Simulation summary

r2SCAN meta-GGA predicts that the (110) surface of IrCoP (space group F-43m, no. 216) (outermost layer IrCoP, subsurface IrCoP) has a change in distance of the outermost Co atoms from the slab midplane on relaxation of -0.08 Å, a change in distance of the outermost Ir atoms from the slab midplane on relaxation of -0.06 Å and a change in distance of the outermost P atoms from the slab midplane on relaxation of -0.01 Å. r2SCAN meta-GGA predicts that the (110) surface of Al8Mn4Pr (space group I4/mmm, no. 139) (outermost layer half a plane of PrMn2, subsurface 2 Al) has a change in distance of the outermost Mn atoms from the slab midplane on relaxation of 0.06 Å and a change in distance of the outermost Pr atoms from the slab midplane on relaxation of -0.07 Å. r2SCAN meta-GGA gives the (111) surface of CaBa2TeO6 (space group Fm-3m, no. 225) (outermost layer half a plane of Ca, subsurface Ba) a change in distance of the outermost Ca atoms from the slab midplane on relaxation of -0.22 Å. r2SCAN meta-GGA predicts that the (110) surface of PbNi2Ho2 (space group Cmmm, no. 65) (outermost layer Ho, subsurface Ni) has a change in distance of the outermost Ho atoms from the slab midplane on relaxation of -0.21 Å. r²SCAN+rVV10 gives the (010) surface of C6H5Br3Se (space group C2/c, no. 15) (outermost layer half a plane of Br, subsurface 2 Se) a change in distance of the outermost Br atoms from the slab midplane on relaxation of -0.15 Å. r2SCAN meta-GGA predicts that the (10-11) surface of AlTi2N (space group R-3m, no. 166) (outermost layer half a plane of Al, subsurface Ti) has a change in distance of the outermost Al atoms from the slab midplane on relaxation of -0.32 Å. r2SCAN meta-GGA gives the (110) surface of epsilon-Al8Fe5 (outermost layer Al, subsurface Fe3Al2) a change in distance of the outermost Al atoms from the slab midplane on relaxation of -0.20 Å. r2SCAN meta-GGA predicts that the (10-10) surface of AlZrPt2 (space group P63/mmc, no. 194) (outermost layer half a plane of Al, subsurface Pt2Zr) has a change in distance of the outermost Al atoms from the slab midplane on relaxation of -0.13 Å. r²SCAN+rVV10 gives the (001) surface of indium monoantimonide-IV (space group Cmcm, no. 63) (outermost layer Sb, subsurface In) a change in distance of the outermost Sb atoms from the slab midplane on relaxation of 0.26 Å. r2SCAN meta-GGA gives the (001) surface of Al2PdY (space group Cmcm, no. 63) (outermost layer Al, subsurface YPd) a change in distance of the outermost Al atoms from the slab midplane on relaxation of -0.19 Å. r2SCAN meta-GGA gives the (001) surface of CaZn2(PO4)2 (space group P-1) (ending in O over Zn) a change in distance of the outermost O atoms from the slab midplane on relaxation of -0.12 Å. r2SCAN meta-GGA predicts that the (110) surface of pyrite-type GeN2 (space group Pa-3, no. 205) (outermost layer N, subsurface Ge2N2) has a change in distance of the outermost N atoms from the slab midplane on relaxation of 0.07 Å.